Computed values

- SrAuSn2 (Cmcm), (100) surface, ending in SrAuSn2 over SrAuSn2: r2SCAN outward relaxation of surface Sr atoms relative to the slab center -0.21 Å, outward relaxation of surface Sn atoms relative to the slab center 0.20 Å, outward relaxation of surface Au atoms relative to the slab center -0.21 Å
- Mn$_{2}$Tm (0001) surface (P6$_{3}$/mmc, No. 194), outermost layer half a plane of Mn, subsurface Tm: r2SCAN outward relaxation of surface Mn atoms relative to the slab center -0.19 Å
- Ti$_{2}$HfN$_{2}$ (0 0 1) surface (Immm, No. 71), outermost layer half a plane of Hf, subsurface N: r2SCAN outward relaxation of surface Hf atoms relative to the slab center -0.21 Å
- YSi3 (I4/mmm), (101) surface, ending in half a plane of Si over Y: r2SCAN outward relaxation of surface Si atoms relative to the slab center -0.02 Å
- NaV3(PO4)3 (Ima2), (100) surface, ending in half a plane of O over half a plane of NaPO2, half a plane of O and VO2: r2SCAN outward relaxation of surface O atoms relative to the slab center -0.11 Å
- GdRbSe$_{2}$ (0001) surface (R-3m, No. 166), outermost layer half a plane of Rb, subsurface Se: r²SCAN+rVV10 outward relaxation of surface Rb atoms relative to the slab center -0.31 Å
- Na2MnGeO4 (Pc), (010) surface, ending in NaMnO over O, O and Ge: r²SCAN+U outward relaxation of surface Mn atoms relative to the slab center -0.36 Å, outward relaxation of surface Na atoms relative to the slab center 0.03 Å, outward relaxation of surface O atoms relative to the slab center -0.09 Å
- Mn$_{3}$La$_{11}$C$_{18}$ (0001) surface (R-3, No. 148), outermost layer La, subsurface La$_{9}$Mn$_{3}$C$_{18}$: r2SCAN outward relaxation of surface La atoms relative to the slab center 0.32 Å
- Li$_{2}$GeO$_{3}$ (1 0 0) surface (Cmc2$_{1}$, No. 36), outermost layer Li, subsurface O: r2SCAN outward relaxation of surface Li atoms relative to the slab center -0.13 Å
- LiTbSe2 (R-3m), (10-17) surface, ending in half a plane of Li over Se: r2SCAN outward relaxation of surface Li atoms relative to the slab center -0.44 Å
- stibivanite-2O (VSb$_{2}$O$_{5}$), (0 1 1) face, outermost layer O, subsurface Sb, O and VO: r²SCAN+U outward relaxation of surface O atoms relative to the slab center -0.06 Å
- LaCO (0 0 1) surface (C2/m, No. 12), outermost layer O, subsurface La: r2SCAN outward relaxation of surface O atoms relative to the slab center -0.11 Å
- K$_{2}$Na(CO$_{3}$)(HCO$_{3}$)·2H$_{2}$O (0 1 0) surface (Pnma, No. 62), outermost layer K, subsurface O: r²SCAN+rVV10 outward relaxation of surface K atoms relative to the slab center -0.15 Å
- ZnZr$_{3}$O (1 3 0) surface (Cmcm, No. 63), outermost layer Zn, subsurface Zr: r2SCAN outward relaxation of surface Zn atoms relative to the slab center 0.00 Å
- ErH3 (P-3c1), (10-10) surface, ending in H over ErH2: r2SCAN outward relaxation of surface H atoms relative to the slab center -0.20 Å
- CdSiAsP (0 0 1) surface (I2$_{1}$2$_{1}$2$_{1}$, No. 24), outermost layer half a plane of As, subsurface CdSi: r2SCAN outward relaxation of surface As atoms relative to the slab center 0.14 Å